First-principles data

When tetragonal ZnNi4Ca2Ge3 (P-4m2) is calculated with DFT (r2SCAN), the atomic volume is 16 Å^3/atom. When triclinic C9H14Cl4 (P-1) is calculated with r2SCAN+rVV10, the atomic volume is 10 Å^3/atom.